First-principles data

According to DFT-PBEsol, Mg13GeO12 in R-3m, No. 166 has a net magnetic moment μ of 0.0 μ_B/atom. At the DFT (r2SCAN) level, NaY3Se4 in Cmmm shows a net magnetic moment μ of 0.0 μ_B/atom. According to DFT (r2SCAN), Sr4Ga6O12Te in I-43m, No. 217 has a net magnetic moment μ of 0.0 μ_B/atom. According to r2SCAN+rVV10, Bi2Sb in Pmma, No. 51 has a net magnetic moment μ of 0.0 μ_B/atom. According to DFT (r2SCAN), Ni3Be2Si4 in Imm2, No. 44 has a net magnetic moment μ of 0.0 μ_B/atom. According to DFT (r2SCAN), ThC2 in I4/mmm, No. 139 has a net magnetic moment μ of 0.0 μ_B/atom. According to DFT (r2SCAN), Zn2PtO3 in P-4m2 has a net magnetic moment μ of 0.0 μ_B/atom. According to r2SCAN+U, BaAl2VO6 in Cmc21, No. 36 (remark: the magnetic order is undecided) has a net magnetic moment μ of 0.1 μ_B/atom. At the DFT (r2SCAN) level, W7GeSi4 in P4/nmm, No. 129 shows a net magnetic moment μ of 0.0 μ_B/atom. According to r2SCAN+rVV10, ordered Hg0.5Cd0.5SnP2 in I-4, No. 82 has a net magnetic moment μ of 0.0 μ_B/atom. According to DFT (r2SCAN), NaCl-type SmBi (remark: 4f moments left out) has a net magnetic moment μ of 0.0 μ_B/atom. At the DFT-PBEsol level, TiTa3N4 in P-6m2, No. 187 shows a net magnetic moment μ of 0.0 μ_B/atom.